amorphous In-Ga oxide (In:Ga = 2:1), In atom (bonded to 6 O; 3.50 Å from the defect) at interstitial H (charge +1; as a hydroxyl; nearest metals In at 2.5 Å, In at 2.5 Å, In at 2.6 Å, In at 2.9 Å and Ga at 3.0 Å) | HSE06 on r2SCAN geometries (remark: such values missed their lab check, which had only other elements; a learned potential made the glass) | C_Q (e²qQ/h) of ¹¹⁵In -254 MHz
amorphous ternary oxide containing indium and zinc in a mole ratio of 5 to 1, In atom (bonded to 5 O; to 6 O without the defect; 2.45 Å from the defect) at an O vacancy (charge 0; the missing O was bonded to 3 In; nearest metals In at 1.8 Å, In at 1.9 Å, In at 2.4 Å, Zn at 3.0 Å and In at 3.8 Å) | r²SCAN (remark: such values missed their lab check, which had only other elements; a learned potential made the glass; the sign means little, as η is near 1) | C_Q (e²qQ/h) of ¹¹⁵In -244 MHz | electric field gradient asymmetry parameter 0.94
amorphous ternary oxide containing indium and zinc in a mole ratio of 2 to 1, In atom (neighbours O at 2.08, 2.08, 2.09, 2.21 and 2.25 Å; nearest metal In at 3.14 Å; 2.89 Å from the defect) at interstitial H (charge +1; as a hydroxyl; nearest metals Zn at 2.4 Å, In at 2.6 Å, Zn at 2.8 Å, In at 2.9 Å and In at 2.9 Å) | HSE06 on r2SCAN geometries (remark: such values missed their lab check, which had only other elements; a learned potential made the glass) | C_Q (e²qQ/h) of ¹¹⁵In 325 MHz | electric field gradient asymmetry parameter 0.27